Calculated properties

clean C54 TiSi2(001) surface, reacted Co(CO)3(NO) (split into C3CoO3 (on Si and Ti), N (on Si and Ti) and O (on Si and Ti)), adsorbed at a surface density of 0.64 × 10¹⁴ per cm² by r2SCAN on r2SCAN+rVV10 geometries (remark: the thin slab distorts; the surface is metastable, as it has a lower form; other products may be lower) => post-adsorption work function φ 4.44 eV
amorphous HfOF2, reaction Hf* + TMEDA(g) → Hf(TMEDA)* (TMEDA = tetramethylethylenediamine) at a top Hf atom (originally bonded to 6 F), 1.39 nm² supercell by r2SCAN+rVV10 (remark: not checked against measurements; one site of one small amorphous model) => ΔE_uptake of the ligand -2.20 eV
RuH2(PF3)3(ads) on RuAl(110) with Al/Ru termination by r2SCAN+rVV10//rev-vdW-DF2 (remark: the same calculation in rev-vdW-DF2 missed its lab check; some starts fell apart, so it may be short-lived; the slab's lower magnetic state isn't used) => formation energy relative to Ru(s), HF(g), PH3(g) and H2(g) -9.47 eV
monoclinic HfO2 (P21/c), S on O's site next to Sn on Hf's site, charge -2, on the O site with 3 Hf at 2.04 to 2.14 Å, atom: Sn with 6 O at 2.15 to 2.69 Å and 1 S at 2.65 Å, part of the defect by r2SCAN => ground-state partial charge on tin from Bader analysis 1.49 e
atomic H adsorbed on Ru/Si-terminated CsCl-type RuSi(110) precovered with 2.1 tmm per nm², 0.97 nm² cell, tmm: trimethylenemethane by rev-vdW-DF2 => d(H_ads–Ru_surf), shortest 1.64 angstrom
gas-phase protolysis Cu(hfac)(vtms) + N2H4 → Cu(NH2NH)(vtms) + Hhfac, Hhfac: hexafluoroacetylacetone (enol), hfac: hexafluoroacetylacetonate, vtms: vinyltrimethylsilane, SiC5H12 by collision-limit rate theory on PBE0-D3(BJ)//ωB97X-D3(BJ) (remark: the same calculation in ωB97M-V missed its lab check on rates; no saddle was found, and the real rate may be far lower) => log10 of an upper limit on the rate constant (cm³ molecule⁻¹ s⁻¹) at 100 °C in the high-pressure limit -29.8, log10 of an upper limit on the rate constant (cm³ molecule⁻¹ s⁻¹) at 200 °C in the high-pressure limit -25.1, log10 of an upper limit on the rate constant (cm³ molecule⁻¹ s⁻¹) at 300 °C in the high-pressure limit -22.0, log10 of an upper limit on the rate constant (cm³ molecule⁻¹ s⁻¹) at 400 °C in the high-pressure limit -19.9
amorphous InGaZnO4 with 6.9 OH per nm², band of the Hf-Cl stretch of Cl bonded to Hf (the lower in wavenumber of 2 such; one mode per cell) at the reacting site before the step O-H* + O-HfCl3* → (O)2HfCl2* + HCl (earlier: HfCl4 binds at O-H and loses Cl as HCl), 1.2 nm² cell by r2SCAN+rVV10 (remark: not checked against measurements; one small patch, and a learned potential made the glass; less sure, as it couples to atoms that were held) => IR intensity per cell with the field normal to the surface 3.7 km/mol
C (Fd-3m, cubic), Cl at a substitutional site, M_tot = 3 μ_B at q = 0, M_tot = 2 μ_B at q = -1 by HISS (remark: the spin is unsure; from an extrapolated curve; such barriers missed their lab check, and real ones can be far lower) => classical barrier to electron trapping by the defect in charge state 0, from configuration-coordinate curves 0.58 eV